| Crystal | Space group | System | Theory | Result |
|---|---|---|---|---|
| monoclinic YPt<sub>3</sub>P | #6 | - | rev-vdW-DF2 | density of states within about 0.4 eV of the Fermi level 0.474 states/eV per atom |
| trigonal dichromium triselenide (Cr<sub>2</sub>Se<sub>3</sub>) | #163 | Zn<sub>Cr</sub> (site 2 of 3), sublattice concentration 1/16 | DFT (PBEsol) | density of states within about 0.4 eV of the Fermi level 0.369 states/eV per atom; net spin moment of the cell 44.02 μB; largest spin moment on one atom 2.941 μB |
| orthorhombic Mg<sub>3</sub>La<sub>4</sub> | #65 | V<sub>Mg</sub><sup>×</sup> (site 1 of 2), calculated in a cell of 28 atoms | r2SCAN meta-GGA | density of states within about 0.4 eV of the Fermi level 1.274 states/eV per atom |
| tetragonal Ti<sub>2</sub>Te | #139 | Hf<sub>Ti</sub>, sublattice concentration 1/18 | r2SCAN meta-GGA | density of states within about 0.4 eV of the Fermi level 0.807 states/eV per atom |
| tetragonal V<sub>2</sub>NiAu | #123 | neutral vanadium on the Au site, calculated in a cell of 32 atoms | r2SCAN meta-GGA | density of states within about 0.4 eV of the Fermi level 1.034 states/eV per atom |
| monoclinic Mg<sub>2</sub>ScCu | #12 | Li<sub>Mg</sub> (12-fold site), sublattice concentration 1/16 | DFT-LDA | density of states within about 0.4 eV of the Fermi level 0.703 states/eV per atom |
| rhombohedral Ta<sub>3</sub>W<sub>4</sub>Mo | #146 | - | HISS | density of states within about 0.4 eV of the Fermi level 0.605 states/eV per atom |
| L12 Pt<sub>3</sub>Ag | #221 | Pd<sub>Pt</sub>, sublattice concentration 1/24 | HSE06 hybrid DFT | density of states within about 0.4 eV of the Fermi level 0.630 states/eV per atom |
| Ta5Nb3C2N2 | P3m1 | neutral N vacancy (next to 6 Ta), 48-atom cell | r2SCAN meta-GGA | density of states within about 0.4 eV of the Fermi level 0.441 states/eV per atom |
| monoclinic Mg<sub>3</sub>Y<sub>2</sub>Co<sub>2</sub> | #10 | - | HSEsol+SOC | density of states within about 0.4 eV of the Fermi level 0.415 states/eV per atom |
| tetragonal BaV<sub>2</sub>P<sub>2</sub> | #139 | Mo<sub>V</sub>, sublattice concentration 1/10 | AM05 | density of states within about 0.4 eV of the Fermi level 0.662 states/eV per atom |
| monoclinic Fe<sub>3</sub>Al<sub>4</sub> | #12 | Au<sub>Fe</sub> (next to 8 Al and 4 Fe), 11.1% Au doping | DFT (PBEsol) | density of states within about 0.4 eV of the Fermi level 0.593 states/eV per atom; spin polarisation near the Fermi level -35.58 %; net spin moment of the cell 12.81 μB; largest spin moment on one atom 1.779 μB |